First-principles data

HSE06 gives NaAgIn2S4 (I-4, no. 82) (lattice fixed to that of NaAgGa2S4) (remark: without LO-TO splitting) a top zone-centre optical mode of 380 cm^-1.
HSE06 predicts that Mn2FeIn (P4/mmm, no. 123) (remark: doubtful: this method may have relaxed the cell to another structure than the given one; without LO-TO splitting) has a top zone-centre optical mode of 215 cm^-1.